DFT results

We ran DFT-PBEsol on LaLi5 [F-43m] (remark: without LO-TO splitting) and found that its highest phonon wavenumber at q = 0 (without LO–TO splitting) is 428 cm⁻¹. When hcp magnesium [P63/mmc] (+1% biaxial strain in the (0001) plane) is calculated with DFT-PBEsol (remark: doubtful: the k-mesh, or the interpolation on it, may be too coarse; without LO-TO splitting), the highest phonon wavenumber at q = 0 (without LO–TO splitting) is 256 cm⁻¹. In experiments on unstrained Mg (hcp, P63/mmc), the highest zone-centre phonon is 7.23 THz, or 241 cm⁻¹ (290 K, Γ3+ mode, from force-constant fit to measured phonon data). We ran PET-MAD-S 1.6 (machine-learned potential) on FrKGaAgCl6 [F-43m] (remark: without LO-TO splitting) and found that its highest phonon wavenumber at q = 0 (without LO–TO splitting) is 281 cm⁻¹. When CoNi3Au2Sn8 [Pm] is calculated with PET-OMat-S (machine-learned potential) (remark: without LO-TO splitting), the highest phonon wavenumber at q = 0 (without LO–TO splitting) is 204 cm⁻¹. We ran DFT-r2SCAN on NbCo3Al2 [P4/mmm] (remark: without LO-TO splitting) and found that its highest phonon wavenumber at q = 0 (without LO–TO splitting) is 397 cm⁻¹. We ran SevenNet-l3i5 (machine-learned potential) on PbHgSTe [I-4m2] (remark: without LO-TO splitting) and found that its highest phonon wavenumber at q = 0 (without LO–TO splitting) is 137 cm⁻¹. We ran MACE-MPA-0 (machine-learned potential) on Zr2MoGe2 [P4/mbm] (remark: without LO-TO splitting) and found that its highest phonon wavenumber at q = 0 (without LO–TO splitting) is 244 cm⁻¹. When Cd5Hg3S8 [P3m1] is calculated with Stillinger-Weber (force field) (remark: without LO-TO splitting), the highest phonon wavenumber at q = 0 (without LO–TO splitting) is 378 cm⁻¹. When H-type lanthanum disilicate [P-1] (+1.6% uniaxial strain along [010], other dimensions held) is calculated with DFT-r2SCAN (remark: without LO-TO splitting), the highest phonon wavenumber at q = 0 (without LO–TO splitting) is 1024 cm⁻¹. We ran GFN1-xTB (tight binding) on Rh7Al [Fm-3m] (remark: without LO-TO splitting) and found that its highest phonon wavenumber at q = 0 (without LO–TO splitting) is 277 cm⁻¹. We ran SevenNet-0 (machine-learned potential) on ordered MnSe0.75S0.25 [P-43m] (remark: not the ground state; without LO-TO splitting) and found that its highest phonon wavenumber at q = 0 (without LO–TO splitting) is 266 cm⁻¹. We ran PET-MAD-S 1.6 (machine-learned potential) on Lu4SiGeS2 [Cmmm] (remark: without LO-TO splitting) and found that its highest phonon wavenumber at q = 0 (without LO–TO splitting) is 323 cm⁻¹. We ran SevenNet-l3i5 (machine-learned potential) on Cs5AuO2Te [P4/mmm] (remark: without LO-TO splitting) and found that its highest phonon wavenumber at q = 0 (without LO–TO splitting) is 521 cm⁻¹. When Zn6LaSc [P4/mmm] is calculated with PET-OMAD-S (machine-learned potential) (remark: without LO-TO splitting), the highest phonon wavenumber at q = 0 (without LO–TO splitting) is 239 cm⁻¹. We ran r2SCAN+D3(BJ) on C18H4Cl4As4S4 [P-1] (at 0.5 GPa) (remark: without LO-TO splitting) and found that its highest phonon wavenumber at q = 0 (without LO–TO splitting) is 3189 cm⁻¹. We ran DFT-PBEsol on U2OsC2 [I4/mmm] (+3.6% biaxial strain in the (001) plane, other dimensions held) (remark: without LO-TO splitting) and found that its highest phonon wavenumber at q = 0 (without LO–TO splitting) is 625 cm⁻¹. We ran PET-MAD-S 1.6 (machine-learned potential) on Cs2SiCl5Br [I4mm] (remark: without LO-TO splitting) and found that its highest phonon wavenumber at q = 0 (without LO–TO splitting) is 407 cm⁻¹. We ran DFT-PBEsol on BaCu2GeS4 [I222] (remark: without LO-TO splitting) and found that its highest phonon wavenumber at q = 0 (without LO–TO splitting) is 376 cm⁻¹. We ran PET-OMat-S (machine-learned potential) on Mn4Co3Pd [P4/mmm] (remark: without LO-TO splitting) and found that its highest phonon wavenumber at q = 0 (without LO–TO splitting) is 295 cm⁻¹. When InAlO3 [R3c] (-3% biaxial strain in the (10-10) plane) is calculated with DFT-r2SCAN (remark: without LO-TO splitting), the highest phonon wavenumber at q = 0 (without LO–TO splitting) is 747 cm⁻¹. We ran DFT-PBEsol on YBO3 (yttrium borate) [R-3c] (remark: without LO-TO splitting) and found that its highest phonon wavenumber at q = 0 (without LO–TO splitting) is 1224 cm⁻¹. When Zr5MnRh4 [P4/mmm] is calculated with PET-OMat-S (machine-learned potential) (remark: without LO-TO splitting), the highest phonon wavenumber at q = 0 (without LO–TO splitting) is 241 cm⁻¹. We ran CHGNet 0.3.0 (machine-learned potential) on SrNi3O4 [Pm-3n] (remark: without LO-TO splitting) and found that its highest phonon wavenumber at q = 0 (without LO–TO splitting) is 487 cm⁻¹. We ran SevenNet-0 (machine-learned potential) on La4In5Te13 [Pbam] (remark: without LO-TO splitting) and found that its highest phonon wavenumber at q = 0 (without LO–TO splitting) is 151 cm⁻¹. When Sb4Se2S3 [C2/c] is calculated with PET-OMAD-S+D3(BJ) (machine-learned potential) (remark: without LO-TO splitting), the highest phonon wavenumber at q = 0 (without LO–TO splitting) is 310 cm⁻¹. When Hf2NbAl [Cmcm] is calculated with MACE-MPA-0 (machine-learned potential) (remark: without LO-TO splitting), the highest phonon wavenumber at q = 0 (without LO–TO splitting) is 258 cm⁻¹. When ordered MoS0.5Se1.5 [P3m1] (+3% biaxial strain in the (0001) plane, other dimensions held) is calculated with PET-OMat-S+D3(BJ) (machine-learned potential) (remark: without LO-TO splitting), the highest phonon wavenumber at q = 0 (without LO–TO splitting) is 420 cm⁻¹. When PdCu4Ag [F-43m] is calculated with MACE-MPA-0 (machine-learned potential) (remark: without LO-TO splitting), the highest phonon wavenumber at q = 0 (without LO–TO splitting) is 322 cm⁻¹. When CdCr2VO6 [R3] is calculated with DFT-r2SCAN (remark: without LO-TO splitting), the highest phonon wavenumber at q = 0 (without LO–TO splitting) is 644 cm⁻¹. When Mg2La2Sb2O [I4/mmm] is calculated with MACE-MPA-0 (machine-learned potential) (remark: without LO-TO splitting), the highest phonon wavenumber at q = 0 (without LO–TO splitting) is 260 cm⁻¹. We ran DFT-HSE06 on Ni5PbGe [P4/mmm] (remark: without LO-TO splitting) and found that its highest phonon wavenumber at q = 0 (without LO–TO splitting) is 298 cm⁻¹. When C8H6O4 [P-1] (at 4 GPa) is calculated with HSE06+D3(BJ) (remark: without LO-TO splitting), the highest phonon wavenumber at q = 0 (without LO–TO splitting) is 3325 cm⁻¹.